{"formula": "PbZn₄SnO₄", "sg": "P1, #1", "xc": "r²SCAN+rVV10", "net spin moment [μ_B/atom]": 0.00}
{"formula": "Li3Cd20VSe24", "sg": "R3", "xc": "r²SCAN+rVV10", "net spin moment [μ_B/atom]": 0.00}
{"formula": "C15 YbNi₂", "xc": "DFT (r2SCAN)", "max. atomic moment [μ_B]": 0.21, "magnetisation μ0M [T]": 0.00, "spin polarization ratio at the Fermi energy (absolute value) [%]": 0.00}
{"formula": "NiPtSi", "sg": "Pnma, #62", "xc": "DFT (r2SCAN)", "atomic volume [A^3/atom]": 12.6}
{"formula": "AcGe₃", "sg": "I4/mmm, #139", "xc": "DFT (r2SCAN)", "net spin moment [μ_B/atom]": 0.00}
{"formula": "MnFeCo4AlSi", "sg": "P4/mmm", "xc": "DFT (r2SCAN)", "ρ [g/cm3]": 7.51, "energy above the lowest-energy combination of other phases [meV atom⁻¹]": 10, "cohesion energy [eV atom⁻¹]": 4.81, "Fermi-level density of states [per eV per atom]": 0.24}
{"formula": "MnAs₂O₆", "sg": "P6₃/mcm, #193", "xc": "DFT (r2SCAN)", "modulus of elasticity in shear [GPa]": 45, "Young modulus [GPa]": 123}
{"formula": "(112)-oriented Mg₂₇Cd₈SiTe₃₆ surface", "sg": "P4̄m2, #115", "xc": "DFT (r2SCAN)", "remark": "perhaps lowered by a distortion", "surface energy σ [J/m^2]": 0.43}